Computed values

At the r²SCAN level, Zr4CuSb7 [P4bm, #100] shows a density of states at the Fermi level with spin-orbit coupling of 0.42 per eV per atom.